First-principles data

## sodium hafnium nitride NaHf2N3 [P-3m1]
PET-OMat-S (machine-learned potential) results
volume per atom: 12.8 Å³/atom

## F6InSbV [P3]
SCAN+rVV10 results
magnetization M: 0.33 μ_B/atom